{"formula": "Zr3Ta3N", "sg": "No. 227", "case": "P interstitial", "xc": "r²SCAN", "remark": "with one N atom pushed out of its site", "volume change on inserting one P atom [Å^3]": 26.3}
{"formula": "Zr3PbO", "sg": "No. 63", "case": "P interstitial", "xc": "r²SCAN", "remark": "with one O atom pushed out of its site", "volume change on inserting one P atom [Å^3]": 22.8}
{"formula": "LiTaO2", "sg": "P63/mmc", "case": "interstitial P", "xc": "r²SCAN", "volume change on inserting one P atom [Å^3]": 30.9, "ΔM_tot of the cell on adding one P atom [Bohr magnetons]": 0.69}
{"formula": "D03-ordered Fe3Co", "case": "P interstitial", "xc": "r²SCAN", "volume change on inserting one P atom [Å^3]": 18.9, "ΔM_tot of the cell on adding one P atom [Bohr magnetons]": -0.26}
{"formula": "ZnTi6N4", "sg": "No. 63", "case": "P interstitial", "xc": "r²SCAN", "remark": "with one N atom pushed out of its site", "volume change on inserting one P atom [Å^3]": 22.2}
{"formula": "CaGdO2", "sg": "No. 166", "case": "P interstitial", "xc": "r²SCAN", "remark": "with one O atom pushed out of its site", "volume change on inserting one P atom [Å^3]": 41.0}
{"formula": "C11b WSi2", "case": "P interstitial", "xc": "r²SCAN", "volume change on inserting one P atom [Å^3]": 20.5, "ΔM_tot of the cell on adding one P atom [Bohr magnetons]": 0.00}
{"formula": "MgIn2GeN4", "sg": "No. 121", "case": "P interstitial", "xc": "r²SCAN", "volume change on inserting one P atom [Å^3]": 20.4, "ΔM_tot of the cell on adding one P atom [Bohr magnetons]": 0.93}